| crystal | symmetry | system | method | result |
|---|---|---|---|---|
| second transition state in the aqueous cleavage of the Si-N bond of Si(OH)3-NHSiH3 (a cluster model of silicon nitride) by F⁻ | - | no further explicit waters, etchant at 1 mol/L, associative path; at this point: Si-N breaks and H transfer | ωB97M-V/SMD//B3LYP-D4 | Si-N Wiberg bond order (bond to the leaving group) 0.15; intrinsic atomic orbital charge on the central Si 1.96 e; intrinsic atomic orbital charge on the leaving N -1.25 e |
| NbAs | I41md, tetragonal | substrate-free layer, 1.77 nm thick, parallel to the (001) plane, asymmetric slab of 12 atomic layers, Nb-terminated top surface with an ordered N adlayer at 8.3 atoms/nm², T = 300 K, transport along the lower-conductance in-plane <100> direction, projected onto atomic spheres | DFT (r2SCAN) | share of the ballistic conductance (layer 12 from the top, As) 9.7 % |